Q: What does vdW-DF2 give for rhombohedral PbSc2ZrO6 in R32?
A: The calculated VBM–CBM gap is 2.4 eV.

Task: estimate the SevenNet-0 (machine-learned potential) result for Ni4CuAl5 in P4/m (remark: without LO-TO splitting).
Answer: maximum zone-center phonon frequency (no LO-TO splitting) 314 1/cm